First-principles data

Compound & System & Functional & Remark & Result \\
\hline
3C-SiC (F-43m) with Bi on 1.56% of the Si sites (7.6×10²⁰ cm⁻³) & periodic array of neutral dopants, at the undoped r2SCAN lattice, no spin-orbit coupling & TASK on r2SCAN geometries & the same calculation in HSE06 missed its lab check & calculated change in the band gap (undoped host with as many electrons in jellium) -0.023 eV; optical effective mass (undoped host with as many electrons in jellium) 0.321 m_e; unscreened plasma energy (undoped host with as many electrons in jellium) 1.80 eV \\
bare, unpassivated (110) NiAl & Si atom (bonded to 2 Ni and Al of the surface) of reacted SiI4 (split into Si (on Al and Ni) and 4 × I (on Al and Ni)), coverage = 1.08/nm2 & r2SCAN on r2SCAN+rVV10 geometries & other products may be lower & Bader charge of Si (ground state) -0.02 e; Bader charge of Si (with the core hole, counting its charge) -0.67 e; adsorbate's gain of Bader electrons with the core hole (which overstates the charge transfer) 1.62 \\